{"formula": "Cs2KTlSb2", "sg": "Ibam", "xc": "r2SCAN+rVV10", "field gradient Vzz (Cs) [×10²¹ V/m²]": -6.82, "field gradient's asymmetry (Cs)": 0.25, "quadrupole coupling size (Cs) [MHz]": 0.565, "highest NQR line (Cs) [MHz]": 0.120, "field gradient Vzz (K) [×10²¹ V/m²]": 2.05, "field gradient's asymmetry (K)": 0.52}
{"formula": "rubidium sodium osmium oxide Rb2Na2OsO6", "sg": "#12", "xc": "r2SCAN", "field gradient Vzz (Rb) [×10²¹ V/m²]": -8.75, "field gradient's asymmetry (Rb)": 0.40, "quadrupole coupling size (Rb) [MHz]": 28.2, "highest NQR line (Rb) [MHz]": 14.5, "field gradient Vzz (Na) [×10²¹ V/m²]": 1.02, "field gradient's asymmetry (Na)": 0.06}
{"formula": "zirconium titanium tin oxide Zr2TiSnO8", "sg": "#3", "xc": "r2SCAN", "field gradient Vzz (Ti) [×10²¹ V/m²]": -3.93, "field gradient's asymmetry (Ti)": 0.14, "quadrupole coupling size (Ti) [MHz]": 23.5, "highest NQR line (Ti) [MHz]": 5.02, "field gradient Vzz (Sn) [×10²¹ V/m²]": -5.89, "field gradient's asymmetry (Sn)": 0.09}
{"formula": "C4H12Br4PtS2", "sg": "#14", "xc": "r2SCAN+rVV10", "field gradient Vzz (S) [×10²¹ V/m²]": -17.1, "field gradient's asymmetry (S)": 0.36, "quadrupole coupling size (S) [MHz]": 28.7, "highest NQR line (S) [MHz]": 14.7}